Calculated properties

Crystal & Symmetry & System & Theory & Result \\
\hline
orthorhombic BaSi2 & Pnma & +1.6% biaxial strain in the (010) plane, other dimensions held & PBEsol & energy relative to the unstrained cell 3.332 meV/atom; mean in-plane stress, positive in tension 1.156 GPa \\
MgLuAlO4 & Imma, no. 74 & under uniaxial strain of -1% in the [010] direction & r²SCAN & energy relative to the unstrained cell 0.752 meV/atom; uniaxial stress, positive in tension -2.097 GPa \\
Al2CO & R-3m, no. 166 & (11-20) in-plane biaxial strain of +2% & MACE-MPA-0 (machine-learned potential) & energy relative to the unstrained cell 7.672 meV/atom; mean in-plane stress, positive in tension 5.650 GPa \\
LiIrTe2 & P-3m1, no. 164 & strained +2.25% in shear between [11-20] and [1-100] & r2SCAN+SOC & energy relative to the unstrained cell 1.845 meV/atom; shear stress 1.188 GPa \\
CdZn3Se3Te & Cm, no. 8 & under uniaxial strain of +1.5% in the [001] direction & LDA & energy relative to the unstrained cell 1.086 meV/atom; uniaxial stress, positive in tension 0.949 GPa \\
SrCaSc4O8 & F-43m, no. 216 & (110) in-plane biaxial strain of +1.5% & rigid-ion Morse (force field) & energy relative to the unstrained cell 3.815 meV/atom; mean in-plane stress, positive in tension 2.942 GPa \\
CsRb2KH4 & P4/mmm, no. 123 & (001) in-plane biaxial strain of -4.5% & N12 & energy relative to the unstrained cell 12.30 meV/atom; mean in-plane stress, positive in tension -1.611 GPa \\
RbSc2Cl7 & Cmmm, no. 65 & (001) in-plane biaxial strain of -3% & r²SCAN & energy relative to the unstrained cell 16.57 meV/atom; mean in-plane stress, positive in tension -3.585 GPa \\
orthorhombic SiS2 & Ibam & -3% uniaxial strain along [100] & rVV10 & energy relative to the unstrained cell 0.430 meV/atom; uniaxial stress, positive in tension -0.185 GPa \\
YBiO2I2 & P4mm, no. 99 & +3% equibiaxial strain in (001), other strain components zero & MACE-MPA-0+D3(BJ) (machine-learned potential) & energy relative to the unstrained cell 18.61 meV/atom; mean in-plane stress, positive in tension 3.872 GPa \\
MgAl2O4 & Cmcm & +0.75% uniaxial strain along [100] & r²SCAN & energy relative to the unstrained cell 0.724 meV/atom; uniaxial stress, positive in tension 3.604 GPa \\
In4Al2AsSb5 & P3m1 & +2% biaxial strain in the (0001) plane, other dimensions held & PET-OMat-S (machine-learned potential) & energy relative to the unstrained cell 8.140 meV/atom; mean in-plane stress, positive in tension 1.854 GPa \\
Rb2KTlI4 & P2/m, no. 10 & under uniaxial strain of -1.2% in the [100] direction & PBEsol & energy relative to the unstrained cell 0.197 meV/atom; uniaxial stress, positive in tension -0.116 GPa \\
anhydrite (CaSO4) & - & under uniaxial strain of -0.8% in the [100] direction & PBEsol & energy relative to the unstrained cell 0.303 meV/atom; uniaxial stress, positive in tension -0.965 GPa \\
stannite Cu2MnSnS4 & - & +1.5% equibiaxial strain in (110), other strain components zero & PET-OMat-S (machine-learned potential) & energy relative to the unstrained cell 4.277 meV/atom; mean in-plane stress, positive in tension 2.150 GPa \\
B2PAs & I-42d, no. 122 & uniaxial strain ∥ [110]: -4.5%, transverse dimensions constant & r2SCAN+D3(BJ) & energy relative to the unstrained cell 32.98 meV/atom; uniaxial stress, positive in tension -19.70 GPa \\
ilmenite-type NaMnCl3 & - & (11-20) in-plane biaxial strain of -3% & SevenNet-l3i5 (machine-learned potential) & energy relative to the unstrained cell 6.278 meV/atom; mean in-plane stress, positive in tension -1.445 GPa \\
Rb2Ca2SbBi & P4mm, no. 99 & under uniaxial strain of +1.5% in the [100] direction & LDA & energy relative to the unstrained cell 0.837 meV/atom; uniaxial stress, positive in tension 0.500 GPa \\
BaSbO3 & R-3, no. 148 & (11-20) in-plane biaxial strain of -1.5% & PBEsol & energy relative to the unstrained cell 4.008 meV/atom; mean in-plane stress, positive in tension -3.122 GPa \\
magnetite (Fe3O4) & Fd-3m, no. 227 & under uniaxial strain of +3% in the [001] direction & SevenNet-0 (machine-learned potential) & energy relative to the unstrained cell 2.621 meV/atom; uniaxial stress, positive in tension 2.648 GPa \\
BaGeAs2O8 & C2/m, no. 12 & (001) in-plane biaxial strain of -2% & PBEsol & energy relative to the unstrained cell 6.381 meV/atom; mean in-plane stress, positive in tension -3.756 GPa \\
Ga2SiS & I-42d, no. 122 & under uniaxial strain of +1% in the [100] direction & PET-OMat-S (machine-learned potential) & energy relative to the unstrained cell 0.471 meV/atom; uniaxial stress, positive in tension 0.677 GPa \\
Cd3Zn2Se2Te3 & Imm2, no. 44 & +2% equibiaxial strain in (010), other strain components zero & PBEsol & energy relative to the unstrained cell 7.687 meV/atom; mean in-plane stress, positive in tension 2.031 GPa \\
L21 ZrRu2Sn & - & (001) in-plane biaxial strain of -0.5% & MACE-MPA-0 (machine-learned potential) & energy relative to the unstrained cell 0.744 meV/atom; mean in-plane stress, positive in tension -1.411 GPa \\